Simulation summary

According to r2SCAN+rVV10, Dy-doped rocksalt GaN with 8.33% of the cation sites substituted (zero external stress, random alloy modelled by one Ga₄₄Dy₄N₄₈ SQS) has a mean Bader charge of Ga of 1.72 e, a mean Bader charge of Dy of 1.95 e and a mean Bader charge of N of -1.74 e. According to r²SCAN, Pt on Ni's site in NiSi (Pnma) (MnP type structure, 96-site supercell) (remark: so small an offset may be numerical) has a displacement of Pt off the lattice site of 0.03 Å. According to r2SCAN+rVV10, an F atom (in ClF; bonded to Cl) of reacted ClF3 (split into ClFO (with O from the slab, with no bond to the surface) and 2 × F (on Si)) on dehydrated amorphous SiO₂ surface exposing strained silicon atoms and bearing 1.4 free OH groups per square nanometer (0.69 nm⁻² coverage) (remark: one small patch, and a learned potential made the glass; the surface is metastable, as it has a lower form; other products may be lower) has a bond length F-Cl of 1.69 Å and a height above the adsorbate-free surface's top heavy atom of 1.5 Å. At the LAK on r2SCAN geometries level, interstitial H (charge 0; as H on metal; nearest metals Zn at 1.7 Å, Zn at 1.7 Å, Ga at 3.1 Å, Ga at 3.2 Å and Zn at 3.4 Å) in InGaZnO₄ in the amorphous phase (remark: not checked against measurements; a learned potential made the glass; the structure isn't a minimum in HSE06; this form is never the stable one in HSE06) shows a standard deviation of the whole ESR pattern from In, Ga and H hyperfine splittings of 8.4 mT, a standard deviation of the whole ESR pattern from In, Ga and H hyperfine splittings (without the nucleus that adds most) of 5.1 mT and a participation ratio of the spin (as a share of a cell of about 170 atoms) of 0.100.